Calculated properties

Q: What does r2SCAN+U give for FePO₄ (Pna2₁) (remark: without LO-TO splitting)?
A: The highest phonon wavenumber at q = 0 (without LO–TO splitting) is 1182 1/cm.